First-principles data

OH-terminated amorphous SiO2 (4.1 OH nm⁻²), MoOF4 adsorbed on a full inhibitor layer of acetic acid (bound by AcOH + OH* → C2H3O2* + H2O; 3.4 per nm²), 1.45 nm² cell by r²SCAN+rVV10 (remark: one patch of a glass that a learned potential made; the slab has a lower form) -> shortest distance from the molecule's Mo to an inhibitor's O 2.29 Å, height of the precursor Mo atom above the topmost heavy atom of the undisturbed layer -0.3 Å, adsorbate net charge from Bader analysis -0.10 e
amorphous Si3N4 surface with 4.3 NH2 nm⁻² and 4.3 NH nm⁻², MoCl5 adsorbed on a full inhibitor layer of methanesulfonic acid (bound by MeSO3H + NH2* → CH3SO3* + NH3; 3.4 per nm²), 1.16 nm² cell by r²SCAN+rVV10 (remark: one patch of a glass that a learned potential made; the slab has a lower form) -> shortest distance from the molecule's Mo to an inhibitor's O 2.23 Å, height of the precursor Mo atom above the topmost heavy atom of the undisturbed layer 1.4 Å, adsorbate net charge from Bader analysis -0.08 e
W (110), bare, MoOF4 adsorbed on a full inhibitor layer of acetic acid (bound by AcOH → C2H3O2* + ½ H2; 7.4 per nm²), 1.48 nm² cell by r²SCAN+rVV10 (remark: the adsorbed precursor is ionized, so this holds only at about one per cell) -> shortest distance from the molecule's Mo to an inhibitor's O 2.78 Å, height of the precursor Mo atom above the topmost heavy atom of the undisturbed layer 2.7 Å, adsorbate net charge from Bader analysis -0.60 e
clean TiN(100), MoCl5 adsorbed on a full inhibitor layer of ethanol (bound by EtOH → C2H5O* + ½ H2; 6.7 per nm²), less one molecule per cell,, 1.78 nm² cell by r²SCAN+rVV10 -> shortest distance from the molecule's Mo to an inhibitor's O 2.25 Å, nearest-neighbour distance from the molecule's Cl to surface Ti 2.41 Å, height of the precursor Mo atom above the topmost heavy atom of the undisturbed layer -0.6 Å, adsorbate net charge from Bader analysis -1.29 e
amorphous MoO3 with 4.1 × 10¹⁴ OH/cm² (model of Mo native oxide), MoO2Cl2 adsorbed on a full inhibitor layer of butylphosphonic acid (bound by BuPO3H2 + OH* → PC4H10O3* + H2O; 3.4 per nm²), less one molecule per cell,, 1.46 nm² cell by r²SCAN+rVV10 (remark: one patch of a glass that a learned potential made; the reference layer relaxed to a lower form) -> shortest distance from the molecule's Mo to an inhibitor's O 2.35 Å, height of the precursor Mo atom above the topmost heavy atom of the undisturbed layer -1.6 Å, adsorbate net charge from Bader analysis -0.08 e